First-principles data

compound & symmetry & case & theory & calculated widest gap near the Fermi level [eV] & calculated gap between filled and empty levels [eV] & net spin moment of the cell [μB] & largest spin moment on one atom [μB] \\
\hline
triclinic RbKAs$_{2}$F$_{12}$ & P$\bar{1}$ & point defect $\mathrm{Si_{As}}$, 1 in 4 & PBE0@PBE & 6.564 & 1.831 & 1 & 0.126 \\